Calculated properties

Within r²SCAN, CaY3Mg8 (P3m1) is found to have an average formation energy E_f for a vacancy set of 1.39 eV. Hf₄ZrC₄ (1 0 1) (C2/m, no. 12) was studied in r²SCAN, where its workfunction equals 3.35 eV.